Calculated properties

## Nb3MoRu [Cmcm, No. 63]
r²SCAN results
bulk modulus: 227 GPa

## MnTi(PO4)2 [P21/m]
r²SCAN+U results
bulk modulus: 52 GPa

## Ta4WRu3 [I4/mmm, No. 139]
r²SCAN results
bulk modulus: 267 GPa

## SrTa2Nb2O6 [P4/mmm, No. 123]
r²SCAN results
bulk modulus: 218 GPa

## Zn2SnSiN4 [Pmn21]
r²SCAN results
bulk modulus: 181 GPa

## YbAlO3 [Pnma]
r²SCAN results
bulk modulus: 217 GPa

## C27H29NO6S [P1]
r²SCAN+rVV10 results
bulk modulus: 13 GPa

## Cs2B12Br12 [R-3, No. 148]
r²SCAN+rVV10 results
bulk modulus: 10 GPa

## BaPt2Cu3 [P6/mmm, No. 191]
r²SCAN results
bulk modulus: 111 GPa

## BaSrCa2Zn [P4/mmm, No. 123]
r²SCAN results
bulk modulus: 17 GPa

## BaNi2Sb2 [C2/m, No. 12]
r²SCAN results
bulk modulus: 54 GPa

## V2Rh9Pt [P4/mmm, No. 123]
r²SCAN results
bulk modulus: 276 GPa

## S2Br2 [Aea2]
r²SCAN+rVV10 results
bulk modulus: 11 GPa

## Ti2CN [P4/mmm]
r²SCAN results
bulk modulus: 282 GPa

## ordered TiGe0.125Si0.875 [P-1, No. 2]
r²SCAN results
bulk modulus: 152 GPa

## Cs3TiF7 [P4/mbm, No. 127]
r²SCAN results
bulk modulus: 26 GPa